Computed values

With r2SCAN molecular dynamics, we obtain for the recoil ejection of OH from the surface of rearranged form of hydroxylated hexagonal La2O3(0001), with OH (kick along the outward normal to the group OH as a whole, which has 2 O-La bonds to the surface and whose O lies 0.76 Å below the highest atom, 1.20 nm² cell at 0 K, one trajectory after a recoil of 6.239 eV) a rise of the OH (at 54.62 fs) of 3.51 Å and a rise of the OH (at 65.12 fs) of 4.01 Å.